BeCdSi2As4 [I-4] by r2SCAN => density 4.64 g/cm³, energy above competing phases 44 meV/atom, cohesive energy 3.42 eV/atom
Sr3Mn2O8 [R-3m] by r2SCAN+rVV10 => bulk modulus 96 GPa
PbGe7Si8S32 [P-4] by r2SCANh => energy of formation -0.56 eV/atom
NiHg3Pb [R-3m] by r2SCAN => volume 23.5 Å³/atom
Chevrel-phase YMo6S8 [R-3] by r2SCAN => bulk modulus 95 GPa
CaLaAlSiN4 [P21] by HSE06 => calculated band gap 3.17 eV
InAlTeO6 [P312] by r2SCAN+rVV10 => electrons' distance to the next band at their edge 4.52 eV, holes' least distance to the next band, among the states near their edge 0.08 eV, hole mass in the lightest direction 1.99 mₑ, hole mass in the heaviest direction 16.6 mₑ, distance from the holes' edge to the other spin's 0.00 eV, holes' distance to the next band at their edge 0.56 eV
FeTiN2 [Pmma] by r2SCAN => energy of formation -1.01 eV/atom
ZnAl3SnN5 [I-4] by r2SCAN => shear modulus 101 GPa, Young's modulus 255 GPa
Ta3Au4(001) [I4/mmm], slab: large by RPBE => adsorption energy of O by RPBE 2.51 eV
Hf7Te8 [P4mm] by r2SCAN+D4 => energy of formation -0.80 eV/atom
MgRu8Zn [P2/m] by r2SCAN => density 10.71 g/cm³, energy above competing phases 60 meV/atom, cohesive energy 5.35 eV/atom, states at Fermi level 0.64 per eV per atom